DFT results

HSE03 gives neutral antisite indium on the phosphorus sublattice (In<sub>P</sub>) (site 3 of 5) in rhombohedral InGa<sub>3</sub>AlP<sub>5</sub> (space group R3m) (40-atom simulation cell) (remark: doubtful) a M<sub>tot</sub> per cell of 0.500 μ_B and a largest atomic spin magnetic moment of 0.049 μ_B.